With HSE06, we obtain for cubic IrAu3 in Pm-3m (remark: doubtful) a density of states within about 0.2 eV of the Fermi level of 0.660 states/eV per atom.